We ran LAK on r2SCAN geometries on an O atom (bonded to 3 Ga at 1.87 to 1.93 Å) (the 2nd highest in coupling of 3 such) in amorphous Ga2O3 (defect-free, quenched sample 8) (remark: such values missed their lab check; a learned potential made the glass) and found that its nuclear quadrupole coupling constant C_Q of ¹⁷O is 3.37 MHz.

When an In atom (bonded to 6 O at 2.11 to 2.33 Å) in amorphous In-Ga-Zn oxide (In:Ga:Zn = 10:1:1) (defect-free, quenched sample 7) is calculated with r2SCAN with semicore states (remark: such values missed their lab check, which had only other elements; a learned potential made the glass), the ¹¹⁵In quadrupolar coupling constant C_Q is 57 MHz.

When an O vacancy (charge +1) in amorphous mixed oxide of indium, gallium and zinc in the atomic proportions 1:2:1 is calculated with LAK on r2SCAN geometries (remark: not checked against measurements; a learned potential made the glass; such forms are almost never the stable ones; some sites may ionize in a larger cell; some sites aren't minima in HSE06), the total In, Ga and H hyperfine broadening of the ESR signal (1σ), average of 34 sites is 190.3 mT, the rms width of the whole ESR spectrum from In, Ga and H hyperfine splittings (smallest of 34 sites) is 18.8 mT, the rms width of the whole ESR spectrum from In, Ga and H hyperfine splittings (largest of 34 sites) is 740.3 mT and the 1σ spread over 34 sites in the rms width of the full EPR spectrum due to In, Ga and H hyperfine splittings is 186.0 mT.

When a free-standing 0.56 nm diameter [110] nanowire of Al3Zr [I4/mmm] (D023 structure, 8 atoms per repeat, as Al6Zr2) is calculated with r²SCAN (remark: partly reconstructed from the ideal cut; magnetic here, unlike the bulk, perhaps spuriously), the maximum atomic magnetic moment is 0.37 Bohr magnetons, the minimum local magnetic moment (negative if antiparallel to the largest) is -0.01 Bohr magnetons and the net total of the atom-resolved magnetic moments (8-atom cell) is 0.76 Bohr magnetons.